Computed values

PBE gives Al4As3PO16 in I-4 a crystal density of 2.562 g/cm3, an average nearest-neighbor distance of 1.687 Å, an a-axis lattice constant of 7.267 Å, a c-axis lattice parameter of 15.21 Å, a mean As–neighbor distance (4 nearest neighbors) of 1.715 Å and a mean P–neighbor distance (4 nearest neighbors) of 1.545 Å.
PBEsol predicts that ordered BaTe0.25Se0.75 in Pm-3m has a crystal density of 5.102 g/cm3, an average nearest-neighbor distance of 3.338 Å, an a-axis lattice constant of 6.675 Å, a mean Te–neighbor distance (6 nearest neighbors) of 3.338 Å and a mean Se–neighbor distance (6 nearest neighbors) of 3.338 Å.